DFT results

TaW$_{2}$ (I4/mmm, tetragonal) was studied in DFT (LDA), where its bulk modulus equals 296 GPa.
RbTlO$_{2}$ (R$\bar{3}$m, rhombohedral) was studied in DFT-PBEsol, where its bulk modulus equals 81 GPa.
B2 TiRu (Pm$\bar{3}$m, cubic) was studied in DFT-PBEsol, where its bulk modulus equals 235 GPa.
Pt$_{2}$Si (diplatinum silicide) (P$\bar{6}$2m, hexagonal) was studied in DFT-PBEsol, where its bulk modulus equals 235 GPa.
alpha-cesium chloride (Pm$\bar{3}$m, cubic) was studied in DFT-PBEsol, where its bulk modulus equals 19 GPa. Experiment gives it a bulk modulus of 18.2 GPa (CsCl type, 300 K, adiabatic).
Within DFT (LDA), CdAlInSe$_{4}$ (I$\bar{4}$, tetragonal) is found to have a bulk modulus of 39 GPa.
Within DFT-PBEsol, ordered Ge$_{0.25}$Si$_{0.75}$ (P3m1, trigonal) is found to have a bulk modulus of 87 GPa.
Within PET-OMAD-S (machine-learned potential), rock-salt RbBr (Fm-3m) (at 1.5 GPa) is found to have a bulk modulus of 21 GPa. When RbBr (rocksalt, Fm-3m) at ambient pressure is measured, the bulk modulus is 13 GPa (293 K).
Within CHGNet 0.3.0 (machine-learned potential), LuAu$_{2}$ (I4/mmm, tetragonal) is found to have a bulk modulus of 102 GPa.
SrPb$_{3}$Te$_{4}$ (Pm$\bar{3}$m, cubic) was studied in PET-OMAD-S (machine-learned potential), where its bulk modulus equals 35 GPa.
monoclinic TaYSe4 (P2/c, monoclinic) was studied in DFT-PBEsol, where its bulk modulus equals 67 GPa.
Within SevenNet-0 (machine-learned potential), Ru$_{2}$AlSi (P4/mmm, tetragonal) (superlattice with a 1 + 1 repeat) is found to have a bulk modulus of 242 GPa.